Simulation summary

When the bcc tungsten (110) junction with an approximately 7 Å thick melt-quenched WO2 film at the interface (the lowest in energy of 3 small samples, listed from the bottom up, close-packed rows parallel) is calculated with DFT-PBEsol (remark: the same calculation in r2SCAN missed its lab check; a learned potential made the glass; the film has reacted with the leads), the W_sep (rigid) at the weakest rigid cut is 2.53 J/m^2, the relaxed separation work at the cut weakest under rigid separation is 1.15 J/m^2, the rigid work of adhesion of the bottom W/WO2 interface is 6.69 J/m^2 and the rigid W_sep at the WO2/upper W interface is 6.69 J/m^2. We ran RPBE ΔSCF on r²SCAN+rVV10 geometries on a Si atom (in C3H9Si; bonded to 3 C, and to O of the surface) of the adsorbed product of the step SiMe3(NMe2) → SiMe3* + NMe2* on O(2×2)/Ru(0001) surface with hcp-site O at 1/4 ML coverage (coverage 0.99 per nm²) (remark: not checked against measurements; the product may have lower forms) and found that its core-level Si 2p3/2 binding-energy shift (relative to Si bonded to N and 3 C in gaseous SiMe3(NMe2), after adding the adsorbate-free surface's work function) is -0.04 eV. When the reaction Ru(chd)(CO)3 → Ru(chd)(CO)2* + CO (neutral ligand's displacement; chd = 1,3-cyclohexadiene) on hydroxylated monoclinic HfO2(-111), with 2.3 terminal OH and 2.3 bridging OH per nm² (1.31 nm² cell) is calculated with RPBE//r²SCAN+rVV10 (remark: not checked against measurements), the forward reaction barrier from the adsorbed state is 1.54 eV, the transition-state energy relative to the separated reactants is 2.05 eV, the barrier for the back reaction of the adsorbed products is 0.10 eV and the max(Ej − Ei) over all states i and later states j of the reaction path, including the desorbed state is 2.05 eV. When Si on N's site in WN [Pm-3m] is calculated with DFT-r2SCAN (remark: not checked against measurements), the dissolution energy of Si with bulk Si and N2 as reference states is 2.63 eV. When wurtzite AlN(0001) sandwiched between short-circuited Re(0001) electrodes (8 cation planes thick, hcp Re strained to fit the film, abrupt single-domain model) is calculated with self-consistent HSE06 on r²SCAN+rVV10 geometries (remark: not checked against measurements; a hybrid is unreliable in the metal), the through-thickness electric field in the film (positive along P, negative against it) is 0.8 MV/cm. We ran scalar-relativistic ωB97M-V on a neutral Li atom interacting with a neutral As atom in vacuum (lowest electronic state found, relative to the separate atoms) (remark: not checked against measurements) and found that its interaction energy ΔE_int at 0.35 Å is 574.0 eV, its interaction energy ΔE_int at 0.4 Å is 419.4 eV, its interaction energy ΔE_int at 0.45 Å is 314.0 eV, its interaction energy ΔE_int at 0.5 Å is 237.2 eV, its interaction energy ΔE_int at 0.6 Å is 136.7 eV and its interaction energy ΔE_int at 0.7 Å is 80.81 eV. We ran DFT-r2SCAN on the recoil ejection of F from the surface of initially bare TiN(100), then modified (N replaced by 3 F: 5.6 per nm²) (kick along the outward normal to the F atom, which has 1 F-Ti bond to the surface and lies 0.02 Å below the highest atom, 0.71 nm² cell at 0 K) (remark: not checked against measurements) and found that its energy to remove a neutral F atom to infinity without relaxation is 6.20 eV. We ran DFT-HSE06 on the In_Si–Zn_Si pair in diamond cubic Si [Fd-3m] (charge 0, spin 1/2, about Cs symmetry) (remark: the cell is far too small for this state) and found that its total spin population on the In atoms is 0.02 electrons, its total spin population on the Si atoms is 0.91 electrons and its total spin population on the Zn atoms is 0.08 electrons. When C_Te in t-Te is calculated with DD-RSH-CAM, the nearest-neighbour distance dNN of C (neighbour: Te), charge 0 is 2.03 Å, the magnitude of the C displacement from its lattice site for defect charge 0 is 1.30 Å, the nearest-neighbour distance dNN of C (neighbour: Te), charge -1 is 2.04 Å, the magnitude of the C displacement from its lattice site for defect charge -1 is 1.26 Å, the nearest-neighbour distance dNN of C (neighbour: Te), charge -2 is 2.04 Å and the magnitude of the C displacement from its lattice site for defect charge -2 is 1.15 Å. When a neutral Cu atom interacting with a neutral W atom in vacuum (lowest electronic state found, relative to the separate atoms) is calculated with scalar-relativistic LDA (remark: not checked against measurements; lacks spin-orbit coupling, which matters here), the interaction energy ΔE_int at 1 Å is 144.0 eV, the interaction energy ΔE_int at 1.1 Å is 87.15 eV, the interaction energy ΔE_int at 1.2 Å is 52.66 eV, the interaction energy ΔE_int at 1.3 Å is 31.63 eV, the interaction energy ΔE_int at 1.4 Å is 18.69 eV and the interaction energy ΔE_int at 1.5 Å is 10.60 eV. When the gas-phase reaction Sb(SiMe3)3 → Sb(SiMe3)2 + SiMe3 is calculated with a collision-limit estimate on ωB97M-V//PBE0-D3(BJ) (remark: not checked against measurements), the log10(k∞,max/s⁻¹) at 200 °C is -9.6, the log10(k∞,max/s⁻¹) at 300 °C is -4.3 and the log10(k∞,max/s⁻¹) at 400 °C is -0.7. When the V_Al–H_i pair in alpha-Al2O3 (charge -1, spin 1/2, about C1 symmetry, nucleus: O with 3 Al at 1.87 to 1.94 Å, with the most spin) is calculated with r²SCAN on HSE06 geometries, the nuclear quadrupole coupling constant of ¹⁷O is -10.9 MHz and the spin density integrated over the atom's Voronoi cell is 0.667 electrons. When a Ta atom (in Cl3HOTa; bonded to O and 3 Cl, and to 2 O of the surface) of the adsorbed product of the step O-TaCl4* + H2O → O-TaCl3(OH)* + HCl (earlier: TaCl5 binds at O-H and loses Cl as HCl) on (101) surface of α-cristobalite SiO2 with a single-silanol density of 4.9 nm⁻² (coverage 0.61 per nm²) is calculated with PBEsol ΔSCF on r²SCAN+rVV10 geometries (remark: its lab check passed, but had no case like this; its calibration, in a metal, may not carry over; the product may have lower forms; less sure for a transition metal in a compound), the Ta 4f7/2 core-level binding energy (CLBE, from the surface's pre-adsorption vacuum level, aligned to one measured peak) is 32.58 eV. When the removal of one surface atom as ZnCl2(g) on initially clean amorphous InGaZnO4 after adsorption of 12.0 HCl/nm² (1.16 nm² cell) is calculated with HSE06//r²SCAN+rVV10 (remark: not checked against measurements; a rebuilt layer, which a real surface needn't reach; an upper bound; one patch of a glass that a learned potential made), the lowest removal energy found among the sites, with any ligands supplied by the surface is 1.22 eV. We ran HISS on an O vacancy near where SiO2 meets the (1-100) face of 4H-SiC (4.6 Å into the amorphous SiO2 from interface 2, at a site bonded to 2 Si) (remark: one site in one model; shallow levels aren't counted) and found that its q(EF = E_VBM), 4H-SiC is 2 e and its q(EF = EC), 4H-SiC is 0.00 e. We ran B2GP-PLYP-D3(BJ)//ωB97X-D3(BJ) on the gas-phase ion-pair formation e⁻ + GeCl3(acac) → GeCl3⁻ + acac⁺ (rearranged) + e⁻ (acac: acetylacetonato) (remark: not checked against measurements) and found that its thermochemical threshold Eth(0 K) is 7.66 eV. We ran CCSD(T)//ωB97X-D3(BJ) on the gas-phase reaction e + CF3CHO → CF2CHO + F⁺ + 2e (parent molecule: trifluoroacetaldehyde) and found that its thermochemical threshold Eth(0 K) is 22.25 eV. When the gas-phase dissociative electron attachment e⁻ + Si(NMe2)3(OEt) → Si(NMe2)3⁻ + OEt is calculated with B2GP-PLYP-D3(BJ)//ωB97X-D3(BJ) (remark: not checked against measurements; a structure keeps a stray imaginary mode), the thermochemical threshold Eth(0 K) is 4.25 eV. We ran rev-vdW-DF2//r²SCAN+rVV10 on the etch step (*N)2SiF2 + HF(g) + H2O(g) → (*N)SiF3 + *NH + H2O(g) (HF breaking the Si-N back bond, with H2O as the proton's relay; once the site has reacted with 1 HF) on amorphous Si3N4 with 4.3 × 10¹⁴ F/cm² and 4.3 × 10¹⁴ NH/cm² (at the Si that starts bonded to F at 1.58, F at 1.58, N at 1.72 and N at 1.74 Å, whose 1.72 Å bond breaks, 1.16 nm² cell) (remark: not checked against measurements; a better way to the gas may need less; its edge-sharing tetrahedra may be unusually reactive; one patch of a glass that a learned potential made; one site of one small amorphous model; the surface is metastable, as it has a lower form) and found that its desorption energy of the gas-phase product is 0.46 eV. When SiHCl(a) → SiH(a) + Cl(a) on the Rh(111) facet is calculated with RPBE//rev-vdW-DF2 (remark: not checked against measurements), the ΔEr (each adsorbed species calculated separately) is -0.31 eV. When the gas-phase dissociative electron attachment e⁻ + SnMe3Ph → SnMe2Ph + CH3⁻ is calculated with B2GP-PLYP-D3(BJ)//ωB97X-D3(BJ) (remark: not checked against measurements), the thermochemical threshold Eth(0 K) is 2.95 eV. When C6H6* → cyclo[CCHCHCHCHCH]* + H* on the Mo(321) surface is calculated with harmonic transition-state theory on r²SCAN+rVV10//rev-vdW-DF2 (remark: the same calculation in rev-vdW-DF2 missed its lab check on barriers), the log10(k1/s⁻¹), forward step, T = 200 °C is 5.1, the log10(k1/s⁻¹), forward step, T = 300 °C is 6.5, the log10(k1/s⁻¹), forward step, T = 400 °C is 7.5, the log10 of the reverse reaction rate per site in s⁻¹ at unit coverages and 300 °C is 3.2 and the log10 of the reactive sticking coefficient at 300 °C is 0.0. We ran r²SCAN-D4/SMD//B3LYP-D4 with no outer waters on the aqueous equilibrium [NbO(OH)4(H2O)]⁻ + H3PO4 ⇌ [NbO(HPO4)(OH)2(H2O)]⁻ + 2 H2O (ligand, in any protonation state: phosphate) (remark: not checked against measurements, and ωB97M-V/SMD's mean absolute error on binding constants is 8.1 log units) and found that its log Keq at 25 °C is 13.7. We ran DFT-HSE06 on the Si_Ga–V_Ga pair in wurtzite GaN (charge 0, spin 1, about C1 symmetry, nucleus: Ga with 4 N at 1.93 to 1.95 Å, 3.89 Å from the atom with the most spin, mean of 2 alike) (remark: the ground state is unsure; the isotropic part lacks core polarization) and found that its gallium-69 hyperfine parameter along the principal axis of weakest coupling is -49.7 MHz, its ⁶⁹Ga A-tensor eigenvalue of intermediate magnitude is -50.7 MHz and its ⁶⁹Ga principal hyperfine coupling constant (largest in magnitude) is -51.3 MHz. We ran a collision-limit estimate on r²SCAN-D4//PBE0-D3(BJ) on the gas-phase reaction ReF6 → ReF5 + F (remark: not checked against measurements; spin-orbit coupling is treated only roughly) and found that its log10(k∞,max/s⁻¹) at 200 °C is -29.5, its log10(k∞,max/s⁻¹) at 300 °C is -21.3 and its log10(k∞,max/s⁻¹) at 400 °C is -15.5. When an O atom (bonded to 1 In and 3 Zn; 2.94 Å from the defect) (the higher in coupling of 2 such) at an O vacancy (charge 0; the missing O was bonded to 1 In and 4 Zn; nearest metals Zn at 1.7 Å, Zn at 1.7 Å, In at 2.3 Å, Zn at 2.3 Å and Zn at 2.4 Å) in amorphous In-Zn oxide (In:Zn = 1:5) is calculated with DFT-r2SCAN (remark: such values missed their lab check; a learned potential made the glass; it may ionize in a larger cell), the nuclear quadrupole coupling constant C_Q of ¹⁷O is 1.40 MHz and the quadrupole asymmetry parameter η is 0.43. When gaseous GaMePh (name: methyl(phenyl)gallium) is calculated with ωB97M-V without VV10//ωB97X-D3(BJ), the dipole moment is 0.51 D. We ran rev-vdW-DF2 on CoCl adsorbed on Si-terminated CoSi2(111) with 16.1 × 10¹⁴ atoms/cm² of predeposited Si (1.12 nm² cell) (remark: this method missed its lab check on clean surfaces) and found that its ΔEf (vs. Co(s), HCl(g), H2(g)) is -0.86 eV and its shift in adsorption energy vs. the clean surface (positive if weaker) is 0.31 eV. When the gas-phase reaction Ba(OMe)2 → Ba(OMe) + OMe is calculated with ωB97M(2)//PBE0-D3(BJ) (remark: not checked against measurements), the ΔH_diss(298 K) of the bond is 376.3 kJ mol⁻¹. When Ni(acac)2 adsorbed on Ni/Si-terminated NiSi(111) precovered with 2.6 H per nm² (1.54 nm² cell, acac: acetylacetonate) is calculated with rev-vdW-DF2 (remark: this method missed its lab check on clean surfaces; it binds differently on the clean surface), the shift in adsorption energy vs. the clean surface (positive if weaker) is 0.46 eV. When the gas-phase dissociative ionization e⁻ + SbH2(NCO) → SbH2⁺ + NCO + 2 e⁻ is calculated with B2GP-PLYP-D3(BJ)//ωB97X-D3(BJ) (remark: not checked against measurements), the thermochemical threshold Eth(0 K) is 11.90 eV. We ran ωB97X-D3(BJ) on the reactant complex of the gas-phase protolysis Ru(EtCp)(dmpd) + HCl → Ru(dmpd)Cl + EtCpH (singlet; EtCpH: 1-ethylcyclopentadiene, dmpd: 2,4-dimethylpentadienyl) and found that its entropy with respect to the infinitely separated reactants (298 K, 1 bar) is -138.6 J/(mol K) and its net Hirshfeld charge on the first reactant moiety is 0.07 e.